formula, system, theory, remark, a_iso for ⁶⁹Ga [MHz], "principal hyperfine parameter A_ii(⁶⁹Ga), smallest by absolute value [MHz]", gallium-69 principal hyperfine parameter A of intermediate magnitude [MHz], ⁶⁹Ga HFC tensor principal value of greatest magnitude [MHz]
amorphous Ga2O3, "Ga atom (neighbours O at 1.88, 1.90, 1.92 and 2.29 Å; nearest metal Ga at 2.63 Å; 2.8 Å from the defect) with the most spin in its sphere at an O vacancy holding one H (charge 0; as H on metal; the missing O was bonded to 3 Ga; nearest metals Ga at 1.7 Å, Ga at 1.9 Å, Ga at 2.1 Å, Ga at 2.8 Å and Ga at 3.1 Å)", HSE06 on r2SCAN geometries, not checked against measurements; a learned potential made the glass; this method's Ga and In couplings were 30 to 70% too small in two measured radicals; the isotropic part lacks core polarization; this form is never the stable one in HSE06, 2528, 2472, 2476, 2635
reduced-density amorphous InGaZnO4 (ρ = 5.53 g cm⁻³), "Ga atom (neighbours O at 1.84, 1.86, 1.90 and 1.92 Å; nearest metal In at 3.04 Å; 5.0 Å from the defect) at an O vacancy (charge +1; the missing O was bonded to 1 In, 1 Ga and 1 Zn; nearest metals In at 2.3 Å, Zn at 2.3 Å, Ga at 2.6 Å, Zn at 3.2 Å and Zn at 3.4 Å)", DFT-r2SCAN, not checked against measurements; a learned potential made the glass; it may ionize in a larger cell; this method's Ga and In couplings were 30 to 70% too small in two measured radicals; the isotropic part lacks core polarization, 78.0, 76.2, 76.5, 81.2
amorphous oxide of Ga and Zn in the atomic ratio 5:1, "Ga atom (neighbours O at 1.81, 1.84, 1.86 and 1.87 Å; nearest metal Ga at 3.05 Å; 2.39 Å from the defect) at interstitial H (charge 0; as H on metal; nearest metals Ga at 2.0 Å, Ga at 2.4 Å, Ga at 2.9 Å, Ga at 3.0 Å and Ga at 3.0 Å)", LAK on r2SCAN geometries, a learned potential made the glass; the isotropic part lacks core polarization; this form is never the stable one in HSE06, -39.4, -37.6, -39.5, -41.2
amorphous oxide of In and Ga in the atomic ratio 1:5, "Ga atom (neighbours O at 1.88, 1.89, 1.97 and 2.02 Å; H at 1.68 Å; nearest metal Ga at 2.96 Å; 1.68 Å from the defect) at an O vacancy holding two H (charge +1; as two H on metals; the missing O was bonded to 1 In and 3 Ga; nearest metals Ga at 2.1 Å, Ga at 2.3 Å, In at 2.3 Å, Ga at 2.9 Å and In at 3.6 Å)", HSE06 on r2SCAN geometries, a learned potential made the glass; the structure isn't a minimum in HSE06; this method's Ga and In couplings were 30 to 70% too small in two measured radicals; the isotropic part lacks core polarization; this form is never the stable one in HSE06, 27.0, 23.0, 24.4, 33.6
"In-Ga-Zn oxide (amorphous, 1:3:2 metal atomic ratio)", "Ga atom (neighbours O at 1.80, 1.83, 1.87 and 1.91 Å; nearest metal Zn at 3.05 Å; 4.17 Å from the defect) at an O vacancy (charge +1; the missing O was bonded to 1 In, 1 Ga and 1 Zn; nearest metals Ga at 1.7 Å, Zn at 2.0 Å, In at 2.5 Å, Ga at 3.1 Å and In at 3.5 Å)", LAK on r2SCAN geometries, not checked against measurements; a learned potential made the glass; the isotropic part lacks core polarization; this form is never the stable one in HSE06, 51.4, 46.9, 47.1, 60.3